Calculated properties

Calculations on K5HfTe3Cl3 (P21/m) with r²SCAN+rVV10 (remark: without LO-TO splitting) yield a highest phonon wavenumber at q = 0 (without LO–TO splitting) of 176 cm-1. Calculations on CdIn2SiP4 (I-42m) with DFT-r2SCAN (remark: without LO-TO splitting) yield a highest phonon wavenumber at q = 0 (without LO–TO splitting) of 455 cm-1. Calculations on TiO(SO₄) (Cc) with DFT-r2SCAN (remark: without LO-TO splitting) yield a highest phonon wavenumber at q = 0 (without LO–TO splitting) of 1201 cm-1. Calculations on low-temperature GeS₂ (Fdd2) with r²SCAN+rVV10 (remark: without LO-TO splitting) yield a highest phonon wavenumber at q = 0 (without LO–TO splitting) of 434 cm-1. Calculations on AcBiSb₂O₈ (C2) with DFT-r2SCAN (remark: without LO-TO splitting) yield a highest phonon wavenumber at q = 0 (without LO–TO splitting) of 691 cm-1. Calculations on CsAlO2 (Immm) with DFT-r2SCAN (remark: without LO-TO splitting) yield a highest phonon wavenumber at q = 0 (without LO–TO splitting) of 857 cm-1. Calculations on K₂PbF₆ (P-3m1) with DFT-r2SCAN (remark: without LO-TO splitting) yield a highest phonon wavenumber at q = 0 (without LO–TO splitting) of 518 cm-1. Calculations on LiAl(CN2)2 (P2/m) with r²SCAN+rVV10 (remark: without LO-TO splitting) yield a highest phonon wavenumber at q = 0 (without LO–TO splitting) of 2170 cm-1. With DFT-r2SCAN, we obtain for Rb₃TeO₃F₃ (R3) (remark: without LO-TO splitting) a highest phonon wavenumber at q = 0 (without LO–TO splitting) of 779 cm-1. With r²SCAN+rVV10, we obtain for CsTlBi2S4 (P2/m) (remark: without LO-TO splitting) a highest phonon wavenumber at q = 0 (without LO–TO splitting) of 266 cm-1. With r²SCAN+rVV10, we obtain for ScOI (C2/m) (remark: without LO-TO splitting) a highest phonon wavenumber at q = 0 (without LO–TO splitting) of 570 cm-1. With DFT-r2SCAN, we obtain for LiBeAlF6 (P1) (remark: without LO-TO splitting) a highest phonon wavenumber at q = 0 (without LO–TO splitting) of 976 cm-1. With DFT-r2SCAN, we obtain for Cs₂InF₅ (P4/mmm) (remark: without LO-TO splitting) a highest phonon wavenumber at q = 0 (without LO–TO splitting) of 488 cm-1. Calculations on NaAl₁₁O₁₇ (P6₃/mmc) with DFT-HSE06 (remark: without LO-TO splitting) yield a highest phonon wavenumber at q = 0 (without LO–TO splitting) of 1136 cm-1. Calculations on BaSn₃I₈ (R-3m) with r²SCAN+rVV10 (remark: without LO-TO splitting) yield a highest phonon wavenumber at q = 0 (without LO–TO splitting) of 147 cm-1. Calculations on Na₇S₂Cl₃ (P3m1) with r²SCAN+rVV10 (remark: without LO-TO splitting) yield a highest phonon wavenumber at q = 0 (without LO–TO splitting) of 266 cm-1. Calculations on KNb₃O₈ (Cmcm) with DFT-r2SCAN (remark: without LO-TO splitting) yield a highest phonon wavenumber at q = 0 (without LO–TO splitting) of 993 cm-1. With DFT-r2SCAN, we obtain for InHfF₇ (Amm2) (remark: without LO-TO splitting) a highest phonon wavenumber at q = 0 (without LO–TO splitting) of 595 cm-1. With DFT-r2SCAN, we obtain for Li₂SO₄·H₂O (P2₁) (remark: without LO-TO splitting) a highest phonon wavenumber at q = 0 (without LO–TO splitting) of 3643 cm-1. With r²SCAN+rVV10, we obtain for Be(BF₄)F (I2₁2₁2₁) (remark: without LO-TO splitting) a highest phonon wavenumber at q = 0 (without LO–TO splitting) of 1341 cm-1. With r²SCAN+rVV10, we obtain for LiAlF₄ (I-4) (remark: without LO-TO splitting) a highest phonon wavenumber at q = 0 (without LO–TO splitting) of 793 cm-1. Calculations on Ge₂Se₃ (Cmc2₁) with r²SCAN+rVV10 (remark: without LO-TO splitting) yield a highest phonon wavenumber at q = 0 (without LO–TO splitting) of 299 cm-1. Calculations on Li₂Be(CN₂)₂ (I-42d) with DFT-HSE06 (remark: without LO-TO splitting) yield a highest phonon wavenumber at q = 0 (without LO–TO splitting) of 2318 cm-1. Calculations on CsSnS₃ (P-1) with r²SCAN+rVV10 (remark: without LO-TO splitting) yield a highest phonon wavenumber at q = 0 (without LO–TO splitting) of 470 cm-1.